{"compound": "orthorhombic Ni3Pt2Co3Fe8", "space_group": "Amm2, No. 38", "system": "+1.6% biaxial (100) strain at constant perpendicular cell length", "method": "PET-OMat-S (machine-learned potential)", "strain-induced change in total energy [meV per atom]": 7.383, "average in-plane stress (σ_xx + σ_yy)/2 (tensile > 0) [GPa]": 5.973}